{"formula": "CdSn2CuO4", "sg": "Imm2", "xc": "GGA-PBE", "spin polarization near the Fermi level [%]": 2.36}